Calculated properties

* α-cristobalite SiO2(101) with 4.9 single silanols per nm², band of the antisymmetric Si-O stretch of O bonded to C and Si (mixed with the O-C stretch of CH3 bonded to O; 2 modes per cell) at the reacting site after the step O-H* + Si(nPr)(OMe)3 → O-Si(OMe)3* + C3H8, 1.6 nm² cell: rev-vdW-DF2 (remark: not checked against measurements; the product may have lower forms) IR intensity per cell with the field normal to the surface 24 km/mol
* otherwise H-covered Si(110), band of the antisymmetric Si-Cl stretch of Cl bonded to Si (2 modes per cell) at the reacting site after the step SiCl4(g) → SiCl3* + Cl* (at two bonded surface atoms (bare Si and bare Si)), 1.3 nm² cell: rev-vdW-DF2 (remark: not checked against measurements; the product may have lower forms) IR intensity per cell with the field normal to the surface 0.1 km/mol
* Ge(111) with a full monolayer of H in on-top sites, band of the bend of GeH bonded to three Ge (8 modes per cell) at the reacting site after the step Ge-H* + SiMe3(NMe2) → Ge-SiMe3* + HNMe2, cell area 1.2 nm²: rev-vdW-DF2 (remark: not checked against measurements; the product may have lower forms) IR intensity per cell with the field normal to the surface 0.6 km/mol
* β-Si3N4(0001) with 6.0 NH2 and 6.0 NH per nm², band of the antisymmetric N-H stretch of NH2 bonded to Si (one mode per cell) at the reacting site before the step N-HfCl3* + N2H4 → N-HfCl2(NHNH2)* + HCl (earlier: HfCl4 binds at N-H and loses Cl as HCl), 1.5 nm² cell: r²SCAN+rVV10 (remark: not checked against measurements) IR intensity per cell with the field normal to the surface 1.7 km/mol
* uncovered (110) face of molybdenum, band of the antisymmetric Mo-N stretch of N bonded to two C and two Mo (mixed with the skeletal bend at N bonded to two C and two Mo; one mode per cell) at the reacting site before the step NMe2* + H* → HNMe2 (earlier: HNMe2 dissociates at a bond to H), cell area 1.1 nm²: DFT-PBEsol (remark: not checked against measurements) IR intensity per cell with the field normal to the surface 0.0 km/mol
* a-InGaZnO4 terminated by OH at an areal density of 6.9 nm⁻², band of the symmetric Si-Cl stretch of Cl bonded to Si (mixed with the Si-Si stretch of Si bonded to three Cl and Si; the highest in wavenumber of 3 such; one mode per cell) at the reacting site before the step O-Si(SiCl3)Cl2* + H2O → O-Si(SiCl3)Cl(OH)* + HCl (earlier: Si2Cl6 binds at O-H and loses Cl as HCl; SiCl3 = trichlorosilyl), cell area 1.2 nm²: rev-vdW-DF2 (remark: not checked against measurements; one small patch, and a learned potential made the glass) IR intensity per cell with the field normal to the surface 3.7 km/mol
* hydroxylated hexagonal La2O3(0001), with 10.0 OH per nm², band of the Hf-O stretch of O bonded to Hf and three La (mixed with the La-O stretch of O bonded to Hf and three La; one mode per cell) at the reacting site before the step O-H* + O-HfCl3* → (O)2HfCl2* + HCl (earlier: HfCl4 binds at O-H and loses Cl as HCl), 1.2 nm² cell: DFT-PBEsol (remark: not checked against measurements; one of several forms of this termination; rough, from few k-points) infrared intensity per cell, sum of the two in-plane polarizations 48 km/mol